At the SCAN level, hexagonal cadmium telluride shows an energy relative to the zinc blende structure of 4.18 meV/atom.